Calculated properties

Task: estimate the transition-state theory on r2SCAN+rVV10 result for tetrakis(dimethylamido)hafnium adsorbed on a full inhibitor layer of (tert-butyl)(dimethylamino)dimethylsilane (bound by SiMe2(tBu)(NMe2) → SiC8H20N* + ½ H2; 2.0 per nm²) on bare W(110) surface (lateral cell area 1.48 nm², under 10 Pa of gas) (remark: not checked against measurements; with estimated vibrations).
Answer: log10 of the equilibrium fractional coverage by the intact molecule at 250 °C, ignoring reactions -8.9

Task: estimate the transition-state theory on optB88-vdW//r2SCAN+rVV10 result for hydridodimethylaluminium adsorbed on amorphous SiO₂ with 4.1 OH/nm² (lateral cell area 1.45 nm², under 10 Pa of gas) (remark: not checked against measurements; one patch of a glass that a learned potential made; the slab has a lower form).
Answer: log10 of the equilibrium fractional coverage by the intact molecule at 250 °C, ignoring reactions -2.1

Q: What does transition-state theory on optB88-vdW//r2SCAN+rVV10 give for GeCl4 adsorbed on amorphous HfO₂ with 6.7 OH/nm² (lateral cell area 1.19 nm², under 10 Pa of gas) (remark: not checked against measurements; one patch of a glass that a learned potential made)?
A: The log10 of the equilibrium fractional coverage by the intact molecule at 250 °C, ignoring reactions is -3.4.

Q: What does transition-state theory on optB88-vdW//r2SCAN+rVV10 give for tris(cyclopentadienyl)lanthanum adsorbed on a full inhibitor layer of butanethiol (bound by BuSH → C4H9S* + ½ H2; 5.6 per nm²) on pristine TiN(100) (lateral cell area 1.78 nm², under 10 Pa of gas) (remark: not checked against measurements; the reference layer relaxed to a lower form; with estimated vibrations)?
A: The log10 of the equilibrium fractional coverage by the intact molecule at 250 °C, ignoring reactions is -5.9.